DFT results

Ir(111) (clean surface), surface Ir atom (bonded to 9 Ir, and to 2 C and Ir of the adsorbate; 0.3 Å above the adsorbate-free surface's top heavy atom) beside intact adsorbed (1,3-cyclohexadiene)(methylcyclopentadienyl)iridium, coverage 0.98 per nm² by r²SCAN ΔSCF on r²SCAN+rVV10 geometries (remark: its lab check passed, but had no case like this; partly dissociated, with a bond stretched by over 18%) -> core-level Ir 4f7/2 binding energy (from the Fermi level, calibrated to one measured line) 60.59 eV, core-level Ir 4f7/2 binding-energy shift (relative to the substrate's own line) -0.21 eV, initial-state part of the Ir 4f7/2 shift (relative to the substrate's own line) -0.30 eV, final-state (screening) part of the Ir 4f7/2 shift (relative to the substrate's own line) 0.09 eV